## EuNiGe3 (space group I4mm)
DFT (PBEsol) results
atomic volume: 17.9 Å^3/atom

## Ba₃Pd₃Zn₃AlSi₂ (space group Cm, No. 8)
hybrid DFT (HSE06) results
atomic volume: 24.3 Å^3/atom